Calculations on Hf2ZrCN2 in I4/mmm, #139 with HSE06 hybrid DFT yield a density of electronic states g(E) within roughly 0.2 eV on either side of the Fermi level of 0.199 states/eV per atom.
With r2SCAN meta-GGA, we obtain for MgCdTe2 in P-4m2 (+1.2% biaxial strain in the (001) plane) a cell length a of 4.667 Å, a c lattice constant of 6.375 Å, a density of 4.688 g cm⁻³, an avg. NN distance rNN of 2.814 Å, a minimum first-shell distance around Cd of 2.850 Å and a longest center-to-vertex distance in the Cd coordination polyhedron of 2.850 Å.
With HSE06 hybrid DFT, we obtain for ordered Mg0.5Cd0.25Hg0.25S0.5Se0.5 in Pmm2, #25 a theoretical minimum direct band gap of 2.027 eV.
Calculations on Sc3CuGaAl2Ge2 in Amm2, #38 with PET-OMat-S (machine-learned potential) yield a compression modulus of 89 GPa.